compound, space group, theory, result
B2 PdZr, "Pm-3m, no. 221", r2SCAN, Zr-4d N(EF) per eV per Zr atom 1.49; Pd-4d N(EF) per eV per Pd atom 0.37
Ru5Ta2SiB2, "P4/mbm, no. 127", r2SCAN, average volume per atom 12.5 Å³/atom